Simulation summary

When monoclinic Cs2NaGaI4 [P2/m] is calculated with PET-OMat-S (machine-learned potential), the volume per atom is 47.0 A^3/atom.